Simulation summary

[HSE06] Al3 N4 Y1 (space group Cm), P interstitial (P_i), alloy with ordered site occupancies (remark: the guest may have taken a host atom's site; this charge state isn't settled): distance from the P atom to its nearest neighbour, N (charge +5) = 1.62 Å
[r2SCAN+rVV10] h-boron nitride (space group P63/mmc), P interstitial (P_i): distance from the P atom to its nearest neighbour, N (charge +3) = 1.82 Å, distance from the P atom to its nearest neighbour, N (charge +2) = 1.87 Å, distance from the P atom to its nearest neighbour, N (charge +1) = 1.89 Å, distance from the P atom to its nearest neighbour, N (charge 0) = 1.90 Å, distance from the P atom to its nearest neighbour, N (charge -1) = 1.89 Å, distance from the P atom to its nearest neighbour, B (charge -2) = 1.96 Å